| formula | symmetry | case | method | γ$_{surf}$ [J/m²] |
|---|---|---|---|---|
| Cu1 Hg1 Se2 (103) surface | I$\bar{4}$2d, No. 122 | - | r2SCAN meta-GGA | 0.3 |
| Ni2 Se3 Sn1 (0001) surface | P$\bar{3}$m1, No. 164 | without spin polarization | DFT-LDA | 0.4 |
| Cd2SnGeP4 | I-4 | (100) surface | r2SCAN meta-GGA | 0.8 |
| Ag5Au4Zn2 | C2/m | (113) surface | r2SCAN meta-GGA | 0.9 |
| Ni3 Pt7 (510) surface | C2/m, No. 12 | - | r2SCAN meta-GGA | 1.7 |
| La2 Ni1 (001) surface | Pnma, No. 62 | without spin polarization | r2SCAN meta-GGA | 0.7 |
| Ho3TlN | Pm-3m | (100) surface | r2SCAN meta-GGA | 1.2 |
| Bi4 In1 Pd15 (112) surface | P4/mmm, No. 123 | - | r2SCAN meta-GGA | 1.1 |